DFT results

| Crystal | Case | Method | d_mean(Au–O_alc) [Å] | Au–N(ligand amine) distance (mean) [Å] | Mean bond length ⟨Au–Ow⟩ [Å] | H-bond count with outer waters (solute as donor) | Number of HOH···solute hydrogen bonds from the outer waters |
|---|---|---|---|---|---|---|---|
| aqueous species Au(C2H6NO)(H2O)2²⁺ | square planar, singlet, ligand bound by 1 alcohol O and 1 amine N; ligand, in any protonation state: ethanolamine | B3LYP-D4/C-PCM with 12 explicit outer waters | 1.974 | 2.025 | 2.047 | 6 | 1 |